First-principles data

r²SCAN molecular dynamics gives one impact of a neutral 4 eV Xe atom on bare Pt(111) slab (impact at 45° to the surface normal on a slab at 0 K, incoming line at perpendicular distances of 1.17 and 1.94 Å from two uppermost Pt atoms) (remark: one trajectory, not a mean) a d_max(Xe) below the top atom of the target (negative above it) of -1.99 Å, a smallest projectile–Pt internuclear distance during the collision of 2.30 Å and an energy of the most energetic Pt recoil in the target of 0.68 eV.